Crystal  Space group  Method  Remark  Highest zone-center phonon frequency [cm⁻¹]
trigonal Fe2Co3Sn  P-3m1  PBEsol  without LO-TO splitting  281